Computed values

formula; symmetry; case; method; result
Hf2ZrTiN4; R-3m; Mo(Hf) center, 1 in 8; HSE06 hybrid DFT; DOS near E_F (about ±0.4 eV) 0.271 states/eV per atom
Ba3LiZn2Cd3Ga6; C2; -; SOGGA11; DOS near E_F (about ±0.4 eV) 0.489 states/eV per atom
Zn4Al3; P63/m; -; DFT-LDA; DOS near E_F (about ±0.4 eV) 0.352 states/eV per atom
YRh4Si2; P42/mnm; V(Y) (q = 0) center, 28-atom cell; r2SCAN meta-GGA; DOS near E_F (about ±0.4 eV) 0.688 states/eV per atom
VMo2NbS8; Cm; S(Mo) (q = 0) center (site 1 of 2), 24-atom cell; r2SCAN+rVV10; DOS near E_F (about ±0.4 eV) 0.414 states/eV per atom
ordered Cu2Te0.5Se2.5; Pmmn; As(Se) center (next to 4 Cu), 1 in 20; r2SCAN meta-GGA; DOS near E_F (about ±0.4 eV) 0.556 states/eV per atom
PtPd14Cu; Amm2; O(i) (q = 0) center, 48-atom cell; HSE06 hybrid DFT; DOS near E_F (about ±0.4 eV) 1.105 states/eV per atom
Ta6Mo; I4/mmm; Sn(Ta) center (site 2 of 3), 1 in 30; HSE06 hybrid DFT; DOS near E_F (about ±0.4 eV) 0.811 states/eV per atom
CdSnAsSb; Cm; -; r2SCAN meta-GGA; "DOS near E_F (about ±0.4 eV) 0.072 states/eV per atom; arithmetic mean of the Voigt and Reuss shear moduli 19.52 GPa; Young's modulus (Voigt–Reuss–Hill average) 51.08 GPa; Poisson's ratio ν_H in the Hill approximation 0.309; v_L (polycrystal) 3.546 km/s; S-wave velocity of the polycrystalline material 1.865 km/s"
LuPtSi; Fdd2; -; r2SCAN meta-GGA; DOS near E_F (about ±0.4 eV) 0.512 states/eV per atom
CaRuCoSi2; I-4m2; Ni(Co) center, 1 in 5; HSE06 hybrid DFT; DOS near E_F (about ±0.4 eV) 0.348 states/eV per atom
MgAgSn; I4/mmm; B(i) (q = 0) center, 30-atom cell; HISS; DOS near E_F (about ±0.4 eV) 0.303 states/eV per atom
IrAu5; P-1; -; DFT-LDA; DOS near E_F (about ±0.4 eV) 0.546 states/eV per atom
TaMoSe2Te2; P3m1; -; r2SCAN+rVV10; "DOS near E_F (about ±0.4 eV) 0.322 states/eV per atom; DOS spin polarization near E_F -17.56 %"
BaPdZnAl; R3m; neutral Pd-on-Al antisite, 32-atom cell; r2SCAN meta-GGA; DOS near E_F (about ±0.4 eV) 0.624 states/eV per atom
Sc10As3Se3; P31m; V(Sc) (q = 0) center (15-fold site), 48-atom cell; DFT (PBEsol); DOS near E_F (about ±0.4 eV) 0.738 states/eV per atom
Pt2Sn3; P63/mmc; W(Sn) center (10-fold site), 16.7% W; HSE06 hybrid DFT; DOS near E_F (about ±0.4 eV) 0.361 states/eV per atom
NaOsO3; Pnma; (100) surface, 10.7 Å film; r2SCAN meta-GGA; DOS near E_F (about ±0.4 eV) 0.377 states/eV per atom
Mg6LaSc; P4/mmm; Sc(La) (q = 0) center, 32-atom cell; DFT (PBEsol); DOS near E_F (about ±0.4 eV) 0.570 states/eV per atom
Y2Cu4AlGe3; C222; -; r2SCAN+rVV10; DOS near E_F (about ±0.4 eV) 0.296 states/eV per atom
molybdenum mononitride; P63/mmc; Lu(Mo) center (site 1 of 2), 1 in 16; r2SCAN meta-GGA; DOS near E_F (about ±0.4 eV) 0.383 states/eV per atom
YPt3Ni2; P6/mmm; Co(Ni) center, 1 in 12; rev-vdW-DF2; "DOS near E_F (about ±0.4 eV) 0.921 states/eV per atom; DOS spin polarization near E_F -4.73 %; total spin moment per cell 1.152 μB; maximum local spin moment 1.186 μB"
Sr3Au2; R-3; Ga(Au) center, 1 in 12; DFT (PBEsol); DOS near E_F (about ±0.4 eV) 0.726 states/eV per atom
HfTi2TaN4; P3m1; -; r2SCAN meta-GGA; DOS near E_F (about ±0.4 eV) 0.365 states/eV per atom